Within rigid-ion Morse (force field), rhombohedral BaTiO3 [R3m] (at 4 GPa) is found to have an enthalpy relative to the Pm-3m structure of 0.00 meV/atom.